clean Mo(110), loss peak (mostly the umbrella of CH3 bonded to C; the higher in wavenumber of 2 such) in the infrared difference spectrum (after less before, reacting groups only, field normal to the surface, 20 cm-1 line width) of the step Et* + H* → C2H6 (earlier: C2H6 dissociates at a bond to H), supercell cross-section 1.1 nm² by r²SCAN+rVV10 (remark: such values missed their lab check in r2SCAN+rVV10; the product may have lower forms) => harmonic wavenumber 1570 cm-1
gallium zinc oxide (amorphous, 2 Ga per 1 Zn), Ga atom (bonded to 4 O; 3.28 Å from the defect) at interstitial H (charge -1; as H on metal; nearest metals Zn at 1.7 Å, Zn at 1.7 Å, Ga at 2.5 Å, Ga at 3.1 Å and Ga at 3.3 Å) by LAK on r²SCAN geometries (remark: such values missed their lab check; a learned potential made the glass; usually not the lowest form at this charge; includes a lasting rearrangement of the glass) => quadrupole coupling C_Q of ⁷¹Ga 5.4 MHz
one adsorbed N atom on an Ru(10-10) substrate by PBEsol (remark: not checked against measurements) => adsorption energy from the free atom (negative if bound) -6.370 eV
clean Cu(100), Ge atom (in GeH3; bonded to 3 H, and to 4 Cu of the surface) of reacted GeH4 (split into GeH3 (on Cu) and H (on Cu)), 0.99 nm⁻² coverage by r²SCAN on r²SCAN+rVV10 geometries (remark: other products may be lower) => Bader charge of Ge (ground state) 0.69 e, Bader charge of Ge (with the core hole, counting its charge) 0.54 e, adsorbate's gain of Bader electrons with the core hole (which overstates the charge transfer) 0.88
amorphous 3:2:1 indium-gallium-zinc oxide, H atom (neighbours Ga at 1.66 Å (which has 3 O), Zn at 1.96 Å (4 O), In at 2.43 Å (5 O); nearest O at 2.54 and 2.58 Å) at an O vacancy holding one H (charge +1; as H on metal; the missing O was bonded to 2 In, 1 Ga and 1 Zn; nearest metals Ga at 1.9 Å, Zn at 2.1 Å, In at 2.3 Å, In at 2.7 Å and In at 3.2 Å) by HSE06 on r²SCAN geometries (remark: such values missed their lab check, which had only other elements; a learned potential made the glass) => quadrupole coupling C_Q of ²H 0.063 MHz, field-gradient asymmetry η 0.30
the reaction SiClF3* → SiF3* + Cl* on Si/Ti-terminated Ti5Si3(0001) by rev-vdW-DF2 (remark: the program warned about an electronic state) => Si-Cl distance in the transition state (breaking bond) 4.12 Å, magnitude of the transition state's imaginary frequency (rigid slab) 71 cm-1, net Bader charge on the adsorbate in the transition state -1.53 e, zero-point correction to the forward barrier -0.01 eV
wurtzite GaN (P63mc), Ge on Ga's site next to a vacancy of N, charge +1, spin 1/2, about C3v symmetry, nucleus: Ga with 3 N at 1.94 Å, 3.19 Å from the atom with the most spin, mean of 3 alike by HSE06 (remark: the isotropic part lacks core polarization) => isotropic ⁶⁹Ga hyperfine coupling a 276 MHz, axial ⁶⁹Ga hyperfine coupling b (A∥ = a + 2b) 16.5 MHz
ZrSSe (S-Zr-Se from the bottom) on SnSe2 bilayer in AbC CbA stacking, stacking written from the bottom layer up, anion sites capitalized, lattice mismatch fully accommodated by strain by LDA (remark: not checked against measurements) => energy relative to AbC AcB stacking 51.37 meV per unit cell, interlayer spacing between the facing atomic planes 3.458 Å, electrostatic potential step (vacuum above minus below) -190.8 mV
β-Si3N4(0001) with 6.0 NH2 and 6.0 NH per nm², band of the free N-H stretch of hydrogen-bonded NH2 bonded to Si (the lower in wavenumber of 2 such; one mode per cell) at the reacting site before the step N-H* + N-Hf(NH2)3* → (N)2Hf(NH2)2* + NH3 (earlier: HfCl4 binds at N-H and loses Cl as HCl, then NH3 replaces the grafted group's Cl with NH2, releasing HCl (three times)), 1.5 nm² cell by r²SCAN+rVV10 (remark: not checked against measurements) => infrared intensity (per cell, field normal to the surface) 0.2 km/mol
Ge4SeS3 (P-1), Hf on Ge's site, an ordered alloy, on the 2i site with 3 S neighbours at a mean 2.44 Å by r²SCAN+rVV10 with HSE06 band edges (remark: spin-orbit coupling matters here, and is left out; less sure for a partly filled d or f shell) => transition level above valence band (+2/+1) 0.83 eV, transition level below conduction band (+2/+1) 0.79 eV, transition level above valence band (+1/0) 1.47 eV, transition level below conduction band (+1/0) 0.14 eV
the aqueous cleavage of the Si-N bond of Si(NH2)(OH)2-NH2 (a cluster model of silicon nitride) by HO2⁻ (keeping its O-O bond), 3 further explicit waters, etchant at 1 mol/L, associative path by ωB97M-V/C-PCM//B3LYP-D4 (remark: this method missed its lab check) => Gibbs energy of the product complex relative to the separated reactants (25 °C) -32.0 kJ/mol
otherwise hydrogen-covered silicon (111) face, band of the bend of SiH bonded to three Si (2 modes per cell) at the reacting site after the step Si2H6(g) → Si2H5* + H* (at two neighbouring top atoms (bare Si and bare Si)), supercell cross-section 1.2 nm² by r²SCAN+rVV10 (remark: the product may have lower forms) => harmonic wavenumber (intensity-weighted mean) 627 cm-1, harmonic wavenumber with D in place of H 468 cm-1
monoclinic gallium oxide, Sn(Ga)-F(O) pair, charge 0, on the O site with 3 Ga at 1.84 to 1.94 Å and the Ga site with 6 O at 1.94 to 2.07 Å, atom: Sn with 5 O at 2.12 to 2.37 Å and 1 F at 2.70 Å, part of the defect by r²SCAN => Bader charge of Sn (ground state) 1.59 e
a-Si:H (10% H, H12Si108 cell), reaction Si-Si + H2S → Si-SH + H-Si of one molecule with one Si-Si bond, for cleavage of one 2.39 Å bond selected for a low saddle-point energy, between the attacked Si (bonded to 4 Si) and the leaving Si (bonded to 4 Si, at 94°, 120° and 124° to the bond) by r²SCAN+rVV10 (remark: a learned potential made the glass; other bonds change too; some cells of the glass have a lower form) => zero-point correction to the transition-state energy (relative to the free gas and the empty glass) -0.05 eV
cubic boron arsenide, Ti(B), charge state -1, 2 unpaired electrons, off-site Ti resembling a vacancy-interstitial pair by r²SCAN => distance from Ti to B (the 3 nearest B among the neighbors of Ti and of its starting site) 2.21 Å, stretching force constant between Ti and B (the 3 nearest B among the neighbors of Ti and of its starting site) 5.1 eV/Å², distance from Ti to As (the 3 nearest As among the neighbors of Ti and of its starting site) 2.41 Å, stretching force constant between Ti and As (the 3 nearest As among the neighbors of Ti and of its starting site) 8.9 eV/Å², distance from Ti to As (the 4th to 6th nearest As among the neighbors of Ti and of its starting site) 2.60 Å, stretching force constant between Ti and As (the 4th to 6th nearest As among the neighbors of Ti and of its starting site) 6.0 eV/Å²
Pt_6 cluster on the clean RuAl(110) surface, energetically preferred flat adsorption geometry by PBEsol => shortest Pt-Pt distance within the cluster 2.57 Å, shortest distance to a surface Al atom 2.35 Å, net Bader charge on the cluster -3.67 e, net Hirshfeld spin moment on the cluster 0.0 μB, adhesion energy against the free cluster frozen in this shape (positive if bound) 18.72 eV
a-HfO2/a-InGaZnO4 stack, O vacancy with added 2 H (charge +4; 5.5 Å into the amorphous InGaZnO4 from the interface; nearest its centre are H at 1.5 Å, O at 1.9 Å and Ga at 1.9 Å) in a stack by PBEsol on HSE06 geometries (remark: atoms' shifts narrowly missed their lab check; one small model of the interface; includes a wider rearrangement of the stack; atoms move off their sites; the passivant doesn't stay bonded at the defect) => initial-state O 1s binding-energy shift caused by the defect (one atom 1.9 Å from the defect's centre) 1.05 eV, initial-state Ga 2p binding-energy shift caused by the defect (one atom 1.9 Å from the defect's centre) 0.48 eV, initial-state O 1s binding-energy shift caused by the defect (one atom 2.3 Å from the defect's centre, the lower in value of 2 sorts there) 0.31 eV, initial-state O 1s binding-energy shift caused by the defect (one atom 2.3 Å from the defect's centre, the higher in value of 2 sorts there) 1.05 eV, initial-state O 1s binding-energy shift caused by the defect (one atom 2.4 Å from the defect's centre) 0.96 eV, initial-state Ga 2p binding-energy shift caused by the defect (one atom 2.4 Å from the defect's centre) 0.79 eV
reaction of adsorbed Hf(NH3)Br4 to give adsorbed Hf(HBr)(NH2)Br3 on a slab of HfN(100) terminated by Hf/N by optB88-vdW//rev-vdW-DF2 (remark: this method puts whole depositions too far uphill) => reaction energy (each species adsorbed separately) 1.51 eV
hexagonal La2O3 (P-3m1), Si on La's site next to a vacancy of La, charge -1, spin 1/2, about C1 symmetry, nucleus: La with 7 O at 2.37 to 3.04 Å, 3.04 Å from the atom with the most spin by HSE06 (remark: this charge is never the stable one) => net spin on the atom (in its Voronoi cell) 0.000 electrons, net d spin on the atom (in its PAW sphere) -0.001 electrons
sixfold-coordinated site on GaF3(01-12), reaction Ga(HCOO)2* + F* + HCOOH(g) → Ga(HCOO)3* + HF(g) at a top Ga atom (originally bonded to 6 F), 2.01 nm^2 surface supercell by HSE06-D3(BJ)//r²SCAN+rVV10 (remark: not checked against measurements; a state may be metastable) => reaction energy of the ligand's uptake 0.10 eV
low-cristobalite SiO2(101) with surface chlorine at an areal density of 4.9 nm⁻², surface Cl atom (bonded to Al of the adsorbate; 1.4 Å above the adsorbate-free surface's top heavy atom) beside reacted AlMe3 (split into C2H6AlCl (with Cl from the slab, with no bond to the surface) and CH3 (on Si)), 0.61 nm⁻² coverage by PBEsol ΔSCF on r²SCAN+rVV10 geometries (remark: its lab check passed, but had no case like this; other products may be lower) => core-level Cl 2p3/2 binding energy (from the vacuum level of the adsorbate-free surface, calibrated to one measured line) 204.36 eV
4H-SiC (P63mc), Sc on Si's site next to a vacancy of C, in its lowest form at each charge by HSE06 (remark: not checked against measurements) => relaxation volume (charge 0) 4.8 Å³, slope of the formation energy with tensile biaxial strain in the (001) plane (charge 0) -87 meV/%, slope of the formation energy with tensile strain under uniaxial stress along [100] (charge 0, minimum over orientations) -67 meV/%, slope of the formation energy with tensile strain under uniaxial stress along [100] (charge 0, maximum over orientations) 31 meV/%
a shorted capacitor of polar (Pca21) Hf0.5Zr0.5O2 (111) between Pt(111) electrodes, 6 cation planes thick, ordered alloy, fcc Pt strained to fit the film, abrupt single-domain model, polarization counted from cubic fluorite, with Ta in place of all the outermost cations and 1/2 O added for each outermost cation at its top interface by PBEsol on r²SCAN+rVV10 geometries (remark: not checked against measurements; an electrode reconstructed; such voltages were far off in lab checks, mostly with the wrong sign) => built-in voltage (top electron barrier minus bottom, at zero displacement field) -0.32 V
SiO2 glass with six Si atoms per OH group (represented by Si36O75H6), one Cl2 molecule, most favorable site in one cell, center to nearest glass atom 3.11 Å before insertion, shortest contact after insertion 2.66 Å for Cl–O, no thermal motion by r²SCAN+rVV10 (remark: the glass is a bond-switching model) => Bader charge of the molecule -0.01 e, bond length in the molecule 1.985 Å, largest displacement of an atom of the glass 0.12 Å, strain energy of the glass 0.04 eV
C interstitial near the interface of SiO2 on the (0001) and (000-1) faces of 4H-SiC, model 3, 0.6 Å into amorphous SiO2 from interface 2, C face (000-1) of 4H-SiC against SiO2, bonded to 1 C + 1 O at charge +2 and to 1 C + 1 H + 1 O + 1 Si at charge -2 by r²SCAN (remark: one site in one model; includes a wider rearrangement of the stack; a charge may be bound only by the small cell; the same calculation in HSE06 missed its lab check) => effective correlation energy U (charge 0) 3.02 eV
ZrSi2 (Cmcm), Co migration by the vacancy mechanism, on Zr's site, paired with a vacancy of Zr, axes c < a < b, rich limits set by the pure elements or spontaneous vacancies, ignoring other compounds by RPBE on r²SCAN geometries (remark: the same calculation in r2SCAN missed its lab check; diffusion in real samples may be far faster) => activation energy of diffusion with equilibrium vacancies (Zr-rich) 5.84 eV, activation energy of diffusion with equilibrium vacancies (Si-rich) 4.18 eV
B-niobium pentoxide (C2/c, monoclinic), Ar(i), at the chemical-potential limit giving the lowest formation energy, Δμ(Ar) = 0 eV (elemental reference) by r²SCAN with HSE06 band edges (remark: a lower state may be missing; not checked against measurements) => formation energy with Fermi level at valence band top (charge +4) -1.42 eV, formation energy with Fermi level at valence band top (charge +1) 3.29 eV, formation energy with Fermi level at valence band top (charge 0) 4.77 eV, formation energy with Fermi level in mid gap 4.77 eV
Sb2Te3, recoiling Te atom, tetradymite structure, bonded to 3 Sb, 140-atom cell at 0 K, at r2SCAN+rVV10's lattice by r²SCAN molecular dynamics (remark: not checked against measurements) => mean threshold displacement energy (for any lasting damage, over 6 random directions) 15.1 eV, mean threshold displacement energy (for a Frenkel pair, not necessarily of the struck atom, over 6 random directions) 15.9 eV, lowest threshold displacement energy (for a Frenkel pair, not necessarily of the struck atom, of 12 directions tried) 7.93 eV
perovskite-phase SrTiO3 with Ba occupying 6 of the Sr sites and Hf occupying 6 of the Ti sites in 8 formula units, SG Cm, 1 SQS, stress = 0, pseudocubic a ≤ b ≤ c by r²SCAN+rVV10 (remark: not checked against measurements) => lattice constant a 4.099 Å, lattice constant b 4.099 Å, lattice constant c 4.127 Å, volume per formula unit 69.34 Å³, mean bond angle at the anions that join octahedra 171.8 degrees
reaction Al(CH3)3* → Al(CH3)2* + CH3* on Al-terminated γ-TiAl(110) precovered with 3.7 CH3CH(CH3)O per nm², cell cross-section 1.37 nm^2 by harmonic transition-state theory on rev-vdW-DF2 (remark: this method missed its lab check on clean surfaces' barriers; an adsorbed state may be short-lived; it may split as it lands; the layer rearranges into a higher form than its reference, and a lower one may exist; the search may have missed a lower arrangement of the layer; the barrier may be far too high, as the top wasn't joined to the reactant; no saddle, as the path falls straight to the products) => log10 of the forward rate constant in s⁻¹ (200 °C) 4.0, log10 of the forward rate constant in s⁻¹ (300 °C) 5.0, log10 of the forward rate constant in s⁻¹ (400 °C) 5.7
Mn solute at the fcc Ir Σ3 (112)[1-10] STGB, on Ir sites, solute coverage 5.52 atoms/nm² by LDA + Landauer transport (remark: the same calculation in r2SCAN missed its lab check on pure metals' clean boundaries; what a magnetic solute adds depends strongly on the functional; may not be converged) => specific resistance of one spin channel alone (spin up) 1.19 fΩ m², specific resistance of one spin channel alone (spin down) 1.65 fΩ m²
monoclinic hafnium oxide (P21/c, monoclinic), Zr(Hf)-Y(Hf) pair, charge +1, spin 1, about C1 symmetry, nucleus: Hf with 7 O at 2.06 to 2.18 Å, 2.17 Å from the atom with the most spin by HSE06 => net spin on the atom (in its Voronoi cell) -0.014 electrons, net s spin on the atom (in its PAW sphere) -0.001 electrons, net p spin on the atom (in its PAW sphere) -0.001 electrons, net d spin on the atom (in its PAW sphere) -0.014 electrons